DFT results

Calculations on gaseous CuC7H12N3 in the saturated vapor over solid Cu2(C7H12N3)2 (C7H12N3 has SMILES C1CN=C2[N-]CCCN2C1) (molecular crystal, space group P21/c, 2 formula units per primitive cell) with rev-vdW-DF2 (remark: this method missed its lab check on differences between like compounds; melting and decomposition are ignored; this method overstates metal-organics' vapor pressures, on average over tenfold; this functional's sublimation energies depend on the pseudopotentials) yield a mole fraction in the saturated vapor at a total pressure of 1 Torr of 9.8e-14. With r2SCAN+rVV10, we obtain for a loss peak (mostly the wag of CH2 bonded to C and two Rh) in the infrared difference spectrum (after less before, reacting groups only, field normal to the surface, 20 cm-1 line width) of the step Et* + H* → C2H6 (earlier: C2H6 dissociates at a bond to H) on bare rhodium (111) substrate (1.0 nm² cell) (remark: such values missed their lab check in r2SCAN+rVV10; the product may have lower forms) a harmonic normal-mode frequency of 1225 cm⁻¹.